DFT results

With HSE06 on r2SCAN+rVV10 geometries, we obtain for Pca2₁ Hf0.5Zr0.5O2 with 6.25% Er on cation sites, compensated by vacancies on 1.56% of O sites (epitaxially strained to the (111) plane of the polar phase at 0% biaxial strain, in its own lowest-energy orientation, single Hf15Zr15Er2O63 SQS) (remark: not checked against measurements) a relative energy with respect to the ferroelectric Pca2_1 film of 0.0 meV per formula unit. With r2SCAN meta-GGA, we obtain for P on Te's site next to a vacancy of Zn in ZnTe (F-43m) (in its lowest form at each charge) (remark: the pair may not be bound; not checked against measurements) a relaxation volume in charge state -3 with the Fermi level at the valence band maximum of -30.9 Å^3, a trace of the relaxation volume tensor for q = -3, E_F at the CBM of -79.5 Å^3, a ∂E^f/∂ε_biax, (001) plane, tensile ε > 0, q = -3, E_F = VBM of 88 meV/%, a strain derivative of the defect formation energy for uniaxial stress along [110] (tensile strain positive), charge state -3, E_F at the VBM, minimum over defect orientations of 40 meV/% and a max. dE_f/dε over orientations (uniaxial stress ∥ [110], tensile ε > 0, q = -3, E_F = E_VBM) of 47 meV/%. With r2SCAN+rVV10, we obtain for Pt/Ta(110) (single adatom, 1.5% biaxial tensile strain) (remark: not checked against measurements) an activation energy for adatom hopping along the easiest direction of 0.685 eV. With LC-ωPBE-D3(BJ)/SMD//B3LYP-D4, we obtain for the aqueous cleavage of the Si-As bond of SiH2(OH)-AsH2 (a cluster model of arsenic-doped silicon) by water (helped by H3PO4) (microsolvated by 3 additional H2O, c(etchant) = 1 mol/L, direct path without an adduct) (remark: this method missed its lab check; the change with temperature is unreliable) a log10 of the pseudo-first-order Eyring rate constant per bond in s⁻¹ at 80 °C and 1 mol/L etchant of 1.3 and a log10 of the pseudo-first-order Eyring rate constant per bond in s⁻¹ at 160 °C and 1 mol/L etchant of 1.6. Calculations on a Zn atom (bonded to 4 O; 3.42 Å from the defect) at an O vacancy holding two H (charge +2; as one H on metal and a hydroxyl; the missing O was bonded to 4 In; nearest metals In at 2.2 Å, In at 2.2 Å, In at 2.5 Å, Zn at 3.0 Å and In at 3.1 Å) in a-InGaZnO (In:Ga:Zn = 2:1:3) with r2SCAN meta-GGA (remark: such values missed their lab check; a learned potential made the glass; includes a lasting rearrangement of the glass) yield a ⁶⁷Zn NMR quadrupolar coupling parameter C_Q of 34.4 MHz and a quadrupolar asymmetry of 0.82. Calculations on aqueous [CeF4(H2O)3]⁻ (capped trigonal prismatic, doublet) with B3LYP-D4/C-PCM with 12 explicit outer waters yield an average Ce–F bond length of 2.328 Å, a mean bond length ⟨Ce–O_w⟩ of 2.658 Å, a number of hydrogen bonds donated to outer-sphere water molecules of 5 and a hydrogen-bond number N_HB (donor: outer waters, acceptor: solute) of 8. With r2SCAN meta-GGA, we obtain for N in an interstitial position in monoclinic ZrO2 (#14) (total spin moment of 1 μB in the -2 charge state and 0 μB in the -3 charge state) (remark: one charge is never the lowest (negative U); the carrier changes its orbital on the way; the host also self-traps holes; such barriers missed their lab check, and real ones can be far lower) a Marcus hole-capture barrier, q = -3 of 0.07 eV. With optB88-vdW//rev-vdW-DF2, we obtain for the reaction Mo(PhEt)2(g) + 32 H2O(g) → Mo(s) + 16 CO2(g) + 42 H2(g) (PhEt: ethylbenzene) (remark: this method missed its lab check, putting depositions too far uphill) an electronic contribution to the reaction energy of 13.68 eV, a Gibbs free energy change at 200 °C for gaseous reactants and products each at 1 bar of -6.55 eV, a Gibbs free energy change at 300 °C for gaseous reactants and products each at 1 bar of -9.22 eV and a Gibbs free energy change at 400 °C for gaseous reactants and products each at 1 bar of -12.01 eV. Calculations on a pair made of B on the N site and N on the B site in h-BN (at the measured lattice, charge +1, spin 1/2, about Cs symmetry, nucleus: B with 3 N at 1.44 to 1.54 Å, 1.54 Å from the atom with the most spin) with HSE06 hybrid DFT (remark: in a test radical the isotropic part was over 25% off the all-electron value) yield an A(¹¹B) principal value (smallest in magnitude) of -8.81 MHz, a boron-11 HFC principal value (second largest in magnitude) of -13.9 MHz, a principal ¹¹B hyperfine coupling constant with the largest absolute value of -14.3 MHz and a core contribution to A_iso(¹¹B) of 1.41 MHz. Calculations on a surface O atom (bonded to H and Al, and to Si of the adsorbate; donating an H bond to Cl; 0.2 Å above the adsorbate-free surface's top heavy atom) beside reacted SiCl4 (split into Cl3Si (on O) and Cl (on Al)) on hydroxylated α-Al2O3(1-102), with 4.1 terminal OH and 4.1 bridging OH per nm² (coverage 0.82 per nm²) with r2SCAN on r2SCAN+rVV10 geometries (remark: other products may be lower) yield a Bader effective charge of oxygen in the ground state of -1.53 e and a Bader atomic charge q(O) in the core-hole final state, hole charge counted of -0.90 e. Calculations on B on W's site in amorphous W36Si14N50 (mean over sites) with PBEsol on r2SCAN geometries (remark: not checked against measurements; a learned potential made the glass; some hops don't start from their lowest state; sites were chosen for an easy hop of the host's atom) yield an E_m (hop into adjacent W vacancy) of 1.32 eV. With HSE06 on r2SCAN geometries, we obtain for an O atom (bonded to 1 In and 2 Ga; 3.74 Å from the defect) at an O vacancy holding two H (charge 0; as two H on metals; the missing O was bonded to 3 Ga; nearest metals Ga at 1.9 Å, Ga at 2.0 Å, Ga at 2.1 Å, Ga at 3.7 Å and Ga at 3.9 Å) in amorphous In-Ga-O with In:Ga = 1:5 (remark: such values missed their lab check; a learned potential made the glass) a ¹⁷O C_Q of 6.32 MHz. With PBEsol ΔSCF on HSE06 geometries, we obtain for an N atom (bonded to 4 Ga at 1.94 to 1.96 Å; 3.2 Å from the defect's centre; 3.5 Å into the GaN from the interface at the N face (000-1) of GaN) at an N vacancy (charge 0; spin moment 1 μB; 3.6 Å into the GaN from the interface at the N face (000-1) of GaN) in a stack of epitaxial Al0.25Ga0.75N on GaN(0001) with no misfit strain relaxation (remark: atoms' shifts narrowly missed their lab check; one small model of the interface; the alloy is an ordered stand-in) a ΔE_B^initial(N 1s) vs. the same atom without the defect of 0.03 eV and a contribution of final-state screening to the nitrogen 1s XPS shift compared with the same atom without the defect of -0.16 eV. Calculations on a Ga atom (bonded to 4 O; 3.18 Å from the defect) at interstitial H (charge -1; as a hydroxyl; nearest metals Ga at 2.4 Å, Ga at 2.5 Å, Ga at 2.7 Å, Ga at 2.9 Å and Ga at 3.2 Å) in amorphous Ga2O3 with LAK on r2SCAN geometries (remark: such values missed their lab check; a learned potential made the glass; metals trap two of the electrons; includes a lasting rearrangement of the glass; the sign means little, as η is near 1) yield a NQCC C_Q for Ga-71 of -8.3 MHz. Calculations on a pair made of a F-on-C substitution and a Ti-on-Si substitution in 4H-SiC (#186) (ground-state configuration in each charge state) with HSE06 hybrid DFT (remark: not checked against measurements) yield a relaxation volume in charge state +1 with the Fermi level at the valence band maximum of 7.2 Å^3, a trace of the relaxation volume tensor for q = +1, E_F at the CBM of 7.6 Å^3, a ∂E^f/∂ε_biax, (001) plane, tensile ε > 0, q = +1, E_F = VBM of -202 meV/%, a strain derivative of the defect formation energy for uniaxial stress along [100] (tensile strain positive), charge state +1, E_F at the VBM, minimum over defect orientations of -94 meV/% and a max. dE_f/dε over orientations (uniaxial stress ∥ [100], tensile ε > 0, q = +1, E_F = E_VBM) of -51 meV/%. Calculations on a Zn atom (neighbours O at 1.91, 1.95 and 2.00 Å; H at 1.71 Å; nearest metal Ga at 2.82 Å; 1.71 Å from the defect) at an O vacancy holding one H (charge -1; as H on metal; the missing O was bonded to 2 In and 2 Zn; nearest metals Zn at 1.8 Å, In at 1.9 Å, In at 1.9 Å, Zn at 2.5 Å and Zn at 3.1 Å) in a-InGaZnO (In:Ga:Zn = 5:1:6) with r2SCAN meta-GGA (remark: not checked against measurements; a learned potential made the glass; the structure isn't a minimum in HSE06; metals trap two of the electrons, and in HSE06 such forms are almost never as stable as charge +1; without the cell's charged background, about 0.2 eV higher per unit of positive charge; with the core hole its sign may differ) yield an initial-state contribution to the Zn 1s binding energy shift from the average over Zn atoms in the defect-free film of 0.80 eV and a defect-induced initial-state shift in the Zn 1s binding energy of the same atom of 0.73 eV. With LAK on r2SCAN geometries, we obtain for an O atom (bonded to 1 Ga and 2 Zn; 3.15 Å from the defect) at an O vacancy with one H 2.8 Å away (charge -1; as H on metal; the missing O was bonded to 2 Ga and 2 Zn; the metals nearest to the vacant site are Ga at 1.5 Å, Ga at 1.6 Å, Zn at 2.5 Å, Zn at 2.8 Å and Ga at 3.6 Å) in low-density a-InGaZnO4 (ρ = 5.24 g/cm³) (remark: such values missed their lab check; a learned potential made the glass; metals trap two of the electrons, and in HSE06 such forms are almost never as stable as charge +1) a ¹⁷O C_Q of -3.67 MHz. Calculations on intergranular diffusion of N along the Σ5 (310)[001] symmetrical tilt boundary in fcc Ir with RPBE (remark: the same calculation in r2SCAN missed its lab check) yield an activation energy for diffusion along [001] (including any defect formation energy) of 0.82 eV, an activation energy for diffusion along [1-30] (including any defect formation energy) of 0.88 eV, an activation energy in the easiest direction minus the bulk value of -1.19 eV and a segregation-corrected activation energy difference, Q_gb + E_seg − Q_bulk (easiest direction) of -2.61 eV. Calculations on an H atom (neighbours Ga at 1.64 Å (which has 3 O), Ga at 1.73 Å (3 O); nearest O at 2.31 and 2.55 Å) at an O vacancy holding one H (charge 0; as H on metal; the missing O was bonded to 2 Ga and 1 Zn; nearest metals Ga at 1.9 Å, Ga at 2.1 Å, Zn at 2.5 Å, Zn at 2.8 Å and Zn at 2.8 Å) in amorphous Ga-Zn-O with Ga:Zn = 1:5 with LAK on r2SCAN geometries (remark: a learned potential made the glass; it may ionize in a larger cell; this form is never the stable one in HSE06) yield an integrated s spin density within the atom's PAW sphere of 0.001 electrons. With rev-vdW-DF2, we obtain for the band of the rock of CH3 bonded to Zn (2 modes per cell) at the reacting site after the step Zn(CH3)2(g) + H* → ZnCH3* + CH4(g) (at a surface P atom; with one H on each dimer) on H-covered In0.5Ga0.5P(001) 2×2 surface (cell covering 1.3 square nanometres) (remark: not checked against measurements; the product may have lower forms) an infrared band strength per cell for out-of-plane polarisation of 4.4 km/mol. Calculations on interstitial Ir in zinc-blende GaAs (F-43m) (in its lowest form at each charge) with HSE06 hybrid DFT (remark: the spin is unsure) yield a relaxation volume in charge state +1 with the Fermi level at the valence band maximum of 19.3 Å^3, a trace of the relaxation volume tensor for q = +1, E_F at the CBM of 38.1 Å^3, a lower bound over defect orientations of the formation energy change per unit tensile biaxial strain in the (001) plane, charge +1, Fermi level at VBM of -127 meV/%, a maximum dE_f/dε over defect orientations for biaxial tensile strain in the (001) plane, q = +1, E_F at the VBM of -45 meV/%, a strain derivative of the defect formation energy for uniaxial stress along [110] (tensile strain positive), charge state +1, E_F at the VBM, minimum over defect orientations of -89 meV/% and a max. dE_f/dε over orientations (uniaxial stress ∥ [110], tensile ε > 0, q = +1, E_F = E_VBM) of 4 meV/%. With r2SCAN meta-GGA, we obtain for Y on Al's site in Al (Fm-3m) (remark: not checked against measurements) an Y defect formation energy (reference: elemental bulk Y) of -0.23 eV. With HSE06 hybrid DFT, we obtain for Ca on Al's site next to Mg on Al's site in wurtzite AlN (P63mc) (charge -1, spin 1/2, about Cs symmetry, nucleus: Al with 4 N at 1.88 to 1.90 Å, 3.22 Å from the atom with the most spin) (remark: the isotropic part lacks core polarization) a smallest-magnitude principal component of A(²⁷Al) of 0.46 MHz, an intermediate-magnitude principal value of the ²⁷Al hyperfine tensor of 0.57 MHz and a largest-magnitude principal component of A(²⁷Al) of 2.54 MHz. With HSE06 on r2SCAN geometries, we obtain for the recoil ejection of N from the surface of β-Si3N4(0001) with 6.0 Cl and 6.0 NH per nm² (kick along the outward normal to the N atom, which has 3 N-Si bonds to the surface and lies 1.73 Å below the highest atom, 1.50 nm² cell at 0 K) (remark: not checked against measurements) an energy required to fully detach neutral N without re-optimisation of any atomic positions of 11.02 eV. With HSE06 hybrid DFT, we obtain for Ge on Si's site next to Zn on Si's site in diamond cubic Si (Fd-3m) (net spin 2 μB at charge 0 and 1 μB at charge -1) (remark: the spin is unsure) a (0/1-) CTL above the VBM of 0.31 eV and a (0/1-) CTL below the CBM of 0.83 eV. Calculations on an individual F atom on the (111) surface of Au with DFT (PBEsol) (remark: not checked against measurements) yield an energy of adsorption from the free atom (negative for stable adsorption) of -3.184 eV. With r2SCAN meta-GGA, we obtain for an added Cd atom in TaN (#189) (on a N site, having kicked out the N atom) a Cd Bader charge of -0.50 e, a local magnetic moment on Cd of 0 Bohr magnetons, a defect relaxation volume of 23.4 Å^3, a d_min(Cd-N) of 2.14 Å and a d_min(Cd-Ta) of 2.41 Å. Calculations on the reaction 3 AlH3(N(CH3)3)(g) + WF6(g) → W(s) + 3 AlHF2(g) + 3 N(CH3)3(g) + 3 H2(g) with ωB97M-V with measured sublimation enthalpies (remark: this method missed its lab check) yield a ΔH(298 K) of reaction of -4.68 eV. Calculations on an N vacancy near the interface of SiO2 on the polar faces of Al0.25Ga0.75N (3.9 Å into the Al0.25Ga0.75N from interface 1, the metal face, (0001), of Al0.25Ga0.75N against SiO2, total charge +1, reaction: the N vacancy + H2 → 2 H on its cations) with HISS (remark: one path at one site in one model; the H2 is bound to the site; an end point may not be fully relaxed; the path dips below its end; not checked against measurements) yield a reaction energy of -1.82 eV. With HSE06 hybrid DFT, we obtain for a Si dangling bond (backed by three O) with added OH near the interface of SiO2 on Si(001) (model 2) (distance from interface 1 into the amorphous SiO2: 2.6 Å) (remark: one site in one model; shallow levels aren't counted; a lower structure may be missing; its depth differs with its charge) a stable charge state throughout the Si band gap of 0.00 e. With LAK on r2SCAN geometries, we obtain for an O atom (bonded to 4 In; 2.88 Å from the defect) at interstitial H (charge -1; as a hydroxyl; nearest metals In at 2.6 Å, In at 2.6 Å, In at 2.7 Å, In at 2.7 Å and In at 3.1 Å) in amorphous In-Ga-O with In:Ga = 3:1 (remark: such values missed their lab check; a learned potential made the glass; metals trap two of the electrons, and in HSE06 such forms are almost never as stable as charge +1; includes a lasting rearrangement of the glass) a ¹⁷O C_Q of 3.71 MHz. With HSE06 on r2SCAN geometries, we obtain for a Zn atom (bonded to 4 O at 1.91 to 2.03 Å) in amorphous In-Zn-O with In:Zn = 2:1 (pristine structure from quench run 8) (remark: such values missed their lab check; a learned potential made the glass) a ⁶⁷Zn NMR quadrupolar coupling parameter C_Q of 21.8 MHz.